At the MS2 level, 1T-titanium diselenide (+1.5% uniaxial strain along [1-100], other dimensions held) shows a density of states within about 0.2 eV of the Fermi energy of 0.204 states/eV per atom and an average Fermi velocity of 3.005 10⁵ m/s.

At the r²SCANh level, CaSnS2 (calcium tin sulfide) (space group No. 227) shows a computed electronic band gap of 2.4 eV.

At the rev-vdW-DF2 level, Sn2V2STe7 (space group No. 156) shows a volume of 27 A^3/atom.

According to HSE06+D3(BJ), VSn4Te10 (vanadium tin telluride) (space group No. 164) (-3% uniaxial strain along [11-20], other dimensions held) has a net magnetic moment μ of 0.1 μ_B/atom.

At the PBEsol+SOC level, Hf5S4 (hafnium sulfide) (space group No. 87) (remark: doubtful) shows a density of states within about 0.2 eV of the Fermi energy of 0.488 states/eV per atom.

At the OFR2 level, Nb3P4 (space group Immm) shows a formation enthalpy of -0.3 eV atom⁻¹.

According to RPA@r²SCAN, MnFe3N4 (manganese iron nitride) (space group No. 25) has a configurational energy (I-42m ordering taken as zero) of 0.026 meV per atom.

According to PBEsol, Be2Zn5S5Se2 (space group R3m) has a computed electronic band gap of 1.9 eV.

According to HSE06, UReB3 (space group P63/mmc) (+2.4% uniaxial strain along [11-20]) has an E_strained − E_unstrained of 10.95 meV per atom and a uniaxial stress (+ tensile, − compressive) of 12.72 GPa.

At the r²SCAN level, SrCa3Zn2N2As2 (space group Pm) shows a reciprocal of the direction-averaged inverse hole effective mass of 0.246 mₑ and a median of the energy distribution of optical transitions of 4.204 eV.

At the PBEsol level, Sr2ScRuO6 (strontium scandium ruthenium oxide) (space group No. 2) (on the lattice of Sr2LaRuO6) shows a mean nearest-neighbor separation of 2.168 Å and a mean bond length between the Sc site and its 6 nearest neighbours of 2.189 Å.

At the r²SCAN+D3(BJ) level, C8H26Al2N4 (space group P-1) (remark: doubtful: the cell isn't fully relaxed) shows a reciprocal of the direction-averaged inverse hole effective mass of 2.952 mₑ.

According to r²SCAN, Mg3LuTi2N3O3 (space group No. 12) has a mean bond length between the Ti site and its 6 nearest neighbours of 2.148 Å.

At the r²SCAN level, intermetallic TaRh (space group No. 221) (on the lattice of ScRh) shows a mean nearest-neighbor separation of 2.786 Å and a mean bond length between the Ta site and its 8 nearest neighbours of 2.786 Å.

According to MACE-MPA-0 (machine-learned potential), B7P4Sb3 (space group No. 160) (remark: without LO-TO splitting) has a maximum zone-center phonon frequency (no LO-TO splitting) of 575 1/cm.

At the HSE06 level, KTiSe2 (potassium titanium selenide) (space group No. 15) shows a computed electronic band gap of 1.9 eV.